Computed values

According to GGA-PBEsol, In$_2$GeGa$_2$Te$_5$ in R3m, #160 (ε$_{biax}$ = -1.5% in the (0001) plane, all other strains zero) has a mean distance to the nearest neighbour of 2.935 Å, a shortest distance from Te to its first shell of neighbours of 2.861 Å and a longest distance from Te to its first shell of neighbours of 3.055 Å.